According to DFT-r2SCAN, Zn on the Ag site (Zn(Ag)) in Ag2 O4 Se1 in Fddd, #70 (1/8 substitution) (remark: doubtful: the result may have an error that comes from the set-up or the analysis) has a mean distance from the doped site to its 6 nearest neighbours of 2.276 Å.